First-principles data

crystal	system	theory	remark	result
initially bare Rh(100), after adsorbing 0.9 N per nm²	reaction NH3(g) → N(surface) + 3/2 H2(g), 1.15 nm² cell	r2SCAN+rVV10	this method missed its lab check; its electronic state is in doubt	average reaction energy from zero to this coverage 0.29 eV
diamond(100)-(2×1), with one H on each dimer atom, after adsorbing 2.0 HCl per nm²	reaction HCl(g) → HCl(surface, split or whole), 1.01 nm² cell	rev-vdW-DF2//r2SCAN+rVV10	r2SCAN+rVV10 missed its lab check on metals; a rebuilt layer, which a real surface needn't reach	average reaction energy from zero to this coverage 0.38 eV; coverage-averaged reaction energy, 1.0 nm⁻² → this coverage -0.26 eV
Cl adsorbed on clean Ru(10-10), coverage 4.4 nm⁻²	reaction 1/2 Cl2(g) → Cl(surface), 0.92 nm^2 surface supercell	rev-vdW-DF2//r2SCAN+rVV10	r2SCAN+rVV10 missed its lab check; its electronic state is in doubt; r2SCAN+rVV10's magnetism here may be an artefact	average reaction energy from zero to this coverage -2.64 eV; coverage-averaged reaction energy, 2.2 nm⁻² → this coverage -2.66 eV
initially clean GaAs(110) after adsorption of 17.7 O atoms per nm²	reaction 1/2 O2(g) → O(surface), 1.35 nm^2 surface supercell	RPBE//r2SCAN+rVV10	r2SCAN+rVV10 missed its lab check on metals; a rebuilt layer, which a real surface needn't reach	average reaction energy from zero to this coverage -1.98 eV; coverage-averaged reaction energy, 13.3 nm⁻² → this coverage -1.69 eV
Cl-passivated Ge(100)-(2×1), one Cl per dimer atom, with 3.1 O per nm² adsorbed	reaction 1/2 O2(g) → O(surface), 1.28 nm^2 surface supercell	HSE06//r2SCAN+rVV10	r2SCAN+rVV10 missed its lab check on metals; a rebuilt layer, which a real surface needn't reach	average reaction energy from zero to this coverage -2.21 eV; coverage-averaged reaction energy, 1.6 nm⁻² → this coverage -2.10 eV
Cl adsorbed on clean Au(111), coverage 3.4 nm⁻²	reaction HCl(g) → Cl(surface) + 1/2 H2(g), 0.87 nm^2 surface supercell	RPBE//r2SCAN+rVV10	r2SCAN+rVV10 missed its lab check	average reaction energy from zero to this coverage 0.38 eV
initially bare α-MoO3(010), after adsorbing 7.0 HF per nm²	reaction HF(g) → HF(surface, split or whole), 1.29 nm² cell	HSE06//r2SCAN+rVV10	not checked against measurements; a rebuilt layer, which a real surface needn't reach; the slab may be too thin	average reaction energy from zero to this coverage -0.43 eV; coverage-averaged reaction energy, 5.4 nm⁻² → this coverage -0.49 eV
initially bare Si(111), with adatoms and rest atoms (2×2), after adsorbing 11.7 Br per nm²	reaction 1/2 Br2(g) → Br(surface), 1.53 nm² cell	r2SCAN+rVV10	this method missed its lab check on metals; a rebuilt layer, which a real surface needn't reach; this coverage is unstable against its neighbours, or a lower structure was missed	average reaction energy from zero to this coverage -1.80 eV; coverage-averaged reaction energy, 10.4 nm⁻² → this coverage 0.20 eV
O adsorbed on clean Ir(100), coverage 0.9 nm⁻²	reaction O(g) → O(surface), 1.18 nm^2 surface supercell	RPBE//r2SCAN+rVV10	r2SCAN+rVV10 missed its lab check	average reaction energy from zero to this coverage -4.53 eV
0.9 HCl nm⁻² on initially bare 4H-SiC(11-20)	reaction HCl(g) → HCl(surface, split or whole), 1.07 nm^2 surface supercell	r2SCAN+rVV10	this method missed its lab check on metals	average reaction energy from zero to this coverage -3.45 eV
initially bare Ag(111), after adsorbing 3.5 N per nm²	reaction N(g) → N(surface), 0.86 nm² cell	r2SCAN+rVV10	this method missed its lab check; a rebuilt layer, which a real surface needn't reach	average reaction energy from zero to this coverage -2.12 eV
restructured clean β-Si₃N₄(0001) after N-to-Br exchange of 2.7 N nm⁻² at 3 Br per N removed	reaction N(surface) + 3 HBr(g) → 3 Br(surface) + NH3(g), 1.50 nm^2 surface supercell	HSE06//r2SCAN+rVV10	not checked against measurements; a rebuilt layer, which a real surface needn't reach; its edge-sharing tetrahedra may be unusually reactive	average reaction energy from zero to this coverage -4.50 eV; coverage-averaged reaction energy, 2.0 nm⁻² → this coverage 2.63 eV
GaN(10-10) with one F atop each top-layer Ga and one H atop each top-layer N, after 8.1 HF/nm² uptake	reaction HF(g) → HF(surface, split or whole), 0.99 nm^2 surface supercell	r2SCAN+rVV10	not checked against measurements; a rebuilt layer, which a real surface needn't reach	average reaction energy from zero to this coverage -0.87 eV; coverage-averaged reaction energy, 6.1 nm⁻² → this coverage -0.90 eV
hydroxylated MgO(111) with 6.6 of its 13.1 bridging OH groups per nm² replaced by F	reaction OH(surface) + HF(g) → F(surface) + H2O(g), 0.92 nm^2 surface supercell	RPA@PBEsol//r2SCAN+rVV10	not checked against measurements	average reaction energy from zero to this coverage -0.84 eV
initially bare Si0.5Ge0.5(100), with buckled dimers (p(2×2)), after adsorbing 6.5 H per nm²	reaction 1/2 H2(g) → H(surface), 1.23 nm² cell	r2SCAN+rVV10	this method missed its lab check on metals; one random arrangement of the alloy	average reaction energy from zero to this coverage -0.85 eV; coverage-averaged reaction energy, 4.9 nm⁻² → this coverage -0.90 eV
tetragonal SrTiO₃(001) (SrO termination), clean at the outset, after O→F exchange of 5.0 O per nm² with 2 F per O removed	reaction O(surface) + 2 HF(g) → 2 F(surface) + H2O(g), 1.21 nm^2 surface supercell	r2SCAN+rVV10	not checked against measurements; a rebuilt layer, which a real surface needn't reach	average reaction energy from zero to this coverage -2.67 eV; coverage-averaged reaction energy, 2.5 nm⁻² → this coverage -2.71 eV
initially bare ZrN(100), after adsorbing 14.3 O per nm²	reaction O(g) → O(surface), 0.84 nm² cell	r2SCAN+rVV10	not checked against measurements; a rebuilt layer, which a real surface needn't reach; the slab may be too thin	average reaction energy from zero to this coverage -6.78 eV
α-quartz SiO₂(0001) with 9.7 F per nm², after replacing 2.1 O per nm² by 2 F each	reaction O(surface) + 2 HF(g) → 2 F(surface) + H2O(g), 1.44 nm^2 surface supercell	RPBE//r2SCAN+rVV10	not checked against measurements	average reaction energy from zero to this coverage -0.65 eV; coverage-averaged reaction energy, 1.4 nm⁻² → this coverage -0.70 eV
hydroxylated monoclinic ZrO₂(001) with 7.5 μ-OH per nm², after adsorbing 0.9 HCl/nm²	reaction HCl(g) → HCl(surface, split or whole), 1.07 nm^2 surface supercell	rev-vdW-DF2//r2SCAN+rVV10	not checked against measurements	average reaction energy from zero to this coverage -1.36 eV
fluorinated monoclinic HfO₂ (001) slab, 7.6 bridging F per nm², 3.8 O per nm² replaced by 2 F each	reaction O(surface) + F2(g) → 2 F(surface) + 1/2 O2(g), 1.05 nm^2 surface supercell	RPBE//r2SCAN+rVV10	not checked against measurements; the starting surface has a lower form	average reaction energy from zero to this coverage -4.31 eV
initially bare Si-Co-Si-trilayer-terminated CoSi₂(111) after adsorption of 16.4 O per nm²	reaction O(g) → O(surface), 1.10 nm^2 surface supercell	RPBE//r2SCAN+rVV10	not checked against measurements; a rebuilt layer, which a real surface needn't reach; the slab may be too thin	average reaction energy from zero to this coverage -6.47 eV
reconstructed clean C54-TiSi₂(001) after adsorption of 3.8 N per nm²	reaction 1/2 N2(g) → N(surface), 1.57 nm^2 surface supercell	rev-vdW-DF2//r2SCAN+rVV10	not checked against measurements; a rebuilt layer, which a real surface needn't reach	average reaction energy from zero to this coverage -1.55 eV; coverage-averaged reaction energy, 0.6 nm⁻² → this coverage -1.56 eV
hydroxylated α-Al2O3(1-102), with 4.1 terminal OH and 4.1 bridging OH per nm², after adsorbing 0.8 HF per nm²	reaction HF(g) → HF(surface, split or whole), 1.22 nm^2 surface supercell	RPBE//r2SCAN+rVV10	not checked against measurements; the starting surface has a lower form	average reaction energy from zero to this coverage -1.81 eV
W(110) precovered with 0.5 ML O in threefold hollow sites (2×1), with 10.6 Cl/nm² then adsorbed	reaction 1/2 Cl2(g) → Cl(surface), 1.13 nm^2 surface supercell	RPBE//r2SCAN+rVV10	r2SCAN+rVV10 missed its lab check; a rebuilt layer, which a real surface needn't reach	average reaction energy from zero to this coverage -1.09 eV; coverage-averaged reaction energy, 7.1 nm⁻² → this coverage -0.68 eV